Calculated properties

Task: estimate the DFT-PBEsol result for Ti2Si3C5 [R3m] (-0.8% uniaxial strain along [1-100]) (remark: doubtful).
Answer: CBM effective mass 0.70 m0

Task: estimate the DFT-PBEsol result for Ru2Co2Zn2SiGe [P-4m2] (+6.75% shear strain between [100] and [001]).
Answer: elastic strain energy 16.58 meV atom⁻¹ and shear component of the stress tensor 6.665 GPa